At the DFT (r2SCAN) level, cubic WNiSr2O6 (Fm-3m) (remark: doubtful) shows an orientationally averaged effective hole mass (harmonic average) of 0.684 m_e.
According to PW91, the potassium lanthanum titanium oxide KLaTi2O6 (Fm-3m) (remark: doubtful) has an orientationally averaged effective hole mass (harmonic average) of 1.320 m_e.
At the r2SCAN+rVV10 level, a 2D sheet of cadmium lead oxide CdPb3O4 (P4mm) (2 layers) shows an orientationally averaged effective hole mass (harmonic average) of 0.655 m_e.
At the DFT (r2SCAN) level, AlI3O9 (P63) (remark: doubtful) shows an orientationally averaged effective hole mass (harmonic average) of 4.306 m_e.
According to DFT (LDA), Ge5SiP6 (Cm) (remark: doubtful: the gap is so narrow that the bands may be inverted) has an orientationally averaged effective hole mass (harmonic average) of 0.250 m_e.
According to DFT (PBE), ordered Mg0.5Cd0.5Al0.5In1.5S4 (R3m) (remark: doubtful) has an orientationally averaged effective hole mass (harmonic average) of 0.840 m_e.
According to PBE+D3(BJ), In2AlGaS6 (P1) (remark: doubtful) has an orientationally averaged effective hole mass (harmonic average) of 0.934 m_e.
At the DFT (LDA) level, Pb2ZrTiO6 (Amm2) (remark: doubtful) shows an orientationally averaged effective hole mass (harmonic average) of 0.562 m_e.
At the PBE+D3(BJ) level, NaCl-type SrO shows an orientationally averaged effective hole mass (harmonic average) of 0.866 m_e.
At the DFT (PBEsol) level, SnHfSrBaO6 (I-4) (remark: doubtful) shows an orientationally averaged effective hole mass (harmonic average) of 1.418 m_e.
According to SCAN, a 2D sheet of ordered In0.5Ga0.5S (R3m) (2 layers) has an orientationally averaged effective hole mass (harmonic average) of 3.879 m_e.
According to r2SCAN+D3(BJ), a 2D sheet of WSSe (Cm) (2 layers) has an orientationally averaged effective hole mass (harmonic average) of 1.077 m_e.
According to TPSS, the beryllium zinc sulfide BeZn3S4 (P-43m) has an orientationally averaged effective hole mass (harmonic average) of 0.478 m_e.
At the DFT (PBE) level, SnHfSi2O8 (P-1) shows an orientationally averaged effective hole mass (harmonic average) of 1.752 m_e and a mixing energy relative to SnSiO4 and HfSiO4 in the P21/c structure of 2.894 meV/atom.
According to GLLB-SC, ordered CdSi0.5Ge0.5As2 (I-4) has an orientationally averaged effective hole mass (harmonic average) of 0.084 m_e.
At the DFT (LDA) level, a 2D sheet of SnSSe (P3m1) (2 layers) shows an orientationally averaged effective hole mass (harmonic average) of 0.411 m_e.
According to DFT (r2SCAN), Hf2GeN4 (Imma) has an orientationally averaged effective hole mass (harmonic average) of 0.580 m_e.
At the optB86b-vdW level, ordered Ge0.25Sn0.25Si0.5O2 (P2/m) shows an orientationally averaged effective hole mass (harmonic average) of 1.334 m_e.
At the DFT (LDA) level, the scandium aluminum nitride Sc2AlN3 (P21/m) (remark: doubtful: the gap is so narrow that the bands may be inverted) shows an orientationally averaged effective hole mass (harmonic average) of 0.431 m_e.
At the DFT (PBEsol) level, YInSc3N5 (Cm) shows an orientationally averaged effective hole mass (harmonic average) of 0.533 m_e and a mixing energy relative to Y2Sc3N5 and In2Sc3N5 in the C2/m structure of -3.073 meV/atom.
At the PBE+D3(BJ) level, a 2D sheet of platinum sulfide PtS2 (P-3m1) (2 layers) shows an orientationally averaged effective hole mass (harmonic average) of 0.485 m_e.
At the DFT (r2SCAN) level, the strontium zirconium tin oxide Sr3ZrSn2O9 (Cmmm) shows an orientationally averaged effective hole mass (harmonic average) of 1.153 m_e.
According to DFT (PBEsol), the yttrium indium copper oxide Y2InCu3O6 (C2/m) (remark: doubtful) has an orientationally averaged effective hole mass (harmonic average) of 2.611 m_e.
According to r2SCAN+D3(BJ), a 2D sheet of InSbSeTe2 (R3m) (1 layer) has an orientationally averaged effective hole mass (harmonic average) of 0.346 m_e.
At the DFT (PBE) level, a 2D sheet of Hf3S4Se2 (Cm) (2 layers) shows an orientationally averaged effective hole mass (harmonic average) of 0.207 m_e.
At the DFT (PBEsol) level, Sc2S2Se (I-4m2) shows an orientationally averaged effective hole mass (harmonic average) of 1.174 m_e.
According to DFT (LDA), ScGeBiTe4 (R3m) has an orientationally averaged effective hole mass (harmonic average) of 0.168 m_e.
According to mBJ, Hf2PbSiO8 (I-4m2) has an orientationally averaged effective hole mass (harmonic average) of 1.605 m_e.
According to PBE+D3(BJ), a 2D sheet of CdI2-type SnSe2 (2 layers) has an orientationally averaged effective hole mass (harmonic average) of 0.316 m_e.
At the PBE+D3(BJ) level, ordered W0.5Mo0.5S0.5Se1.5 (Pmn21) shows an orientationally averaged effective hole mass (harmonic average) of 0.865 m_e, a Voigt–Reuss–Hill shear modulus of 43.74 GPa, an isotropic Young's modulus in the Voigt–Reuss–Hill (VRH) scheme of 104.8 GPa and a Poisson's ratio νH in the Hill approximation of 0.198.
According to DFT (PBE), InGa2Al2As5 (Cm) has an orientationally averaged effective hole mass (harmonic average) of 0.102 m_e.
According to TPSS, a 2D sheet of BiSb3S2Te4 (remark: doubtful) has an orientationally averaged effective hole mass (harmonic average) of 0.511 m_e.